First-principles data

| Crystal | Symmetry | Case | Method | Result |
|---|---|---|---|---|
| YSc2N3 | P-3m1 | -0.8% uniaxial strain along [1-100] | PET-OMAD-S+D3(BJ) (machine-learned potential) | cell volume per atom 11.8 Å3/atom |
| B6N5As | P-62m | - | LDA | enthalpy of formation -0.90 eV per atom |
| rock-salt TiN | Fm-3m | +1.2% biaxial strain in the (001) plane | PBE | lowest Γ-point phonon frequency excluding acoustic modes (imaginary reported as negative) 469.6 cm-1 |
| Hf5ZrCN5 | Cm | - | r²SCAN | shortest Hf–X distance (X in the first shell) 2.232 Å; first-shell Hf bond distance (max.) 2.316 Å |
| TlTi5S8 | C2/m | biaxially strained by -1.2% in the (001) plane | r²SCAN | cell volume per atom 18.5 Å3/atom |
| TiF2Cl2 | Cmmm | biaxially strained by -0.5% in the (010) plane | r²SCAN+D3(BJ) | cell volume per atom 22.3 Å3/atom |
| BSbO4 | P3121 | - | PBEsol | enthalpy of formation -1.65 eV per atom |
| SnC | P3m1 | - | HSE06@PBE | computed band gap 1.39 eV |